First-principles data

dried amorphous SiO2, with strained, exposed Si and 1.4 free OH per nm², surface Si atom (bonded to 4 O, and to Cl of the adsorbate; 1.5 Å below the adsorbate-free surface's top heavy atom) beside intact adsorbed MoOCl4, coverage 0.69 per nm² by r²SCAN+rVV10 (remark: one small patch, and a learned potential made the glass; the surface is metastable, as it has a lower form; at best metastable, as a reacted form is lower) => shortest Si–O bond 1.66 angstrom, max. Si-O bond distance 1.90 angstrom, Si–Cl bond length to the adsorbate 2.24 angstrom